Simulation summary

We ran HSE on Na3AlAs2 (space group Ibam, orthorhombic) and found that its calculated least direct gap is 1.82 eV.
When Y4Mo4O11 (space group Pbam, orthorhombic) is calculated with r2SCAN+U, the density is 6.08 g/cm³ and the energy above competing phases is 107 meV/atom.
When ordered Hf0.5Zr0.5 (space group P4/mmm, tetragonal) (non-spin-polarized) is calculated with r²SCAN, the volume is 22.8 Å³ per atom.
We ran r²SCAN on HfTi2O6 (space group C2/m, monoclinic) and found that its energy of a vacancy of O in a face is 5.85 eV.